Cd2SSe in P3m1, neutral Cd vacancy (next to 3 S and 1 Se), 36-atom cell, from the pure elements
functional: PBEsol+D3(BJ)
remark: doubtful: it includes the strain energy of another functional's geometry
E_f: 3.82 eV

hexagonal Ag2O in P-3m1, Vac_O[0] defect, 27-atom cell, O-rich
functional: LDA
E_f: 0.11 eV